Calculated properties

1. LaBiOSe2 (P-3m1, trigonal): HSE06 hybrid DFT theoretical Eg 1.8 eV
2. strontium lead lutetium oxide SrPbLu2O6 (P21, monoclinic): HSE06 hybrid DFT theoretical Eg 3.8 eV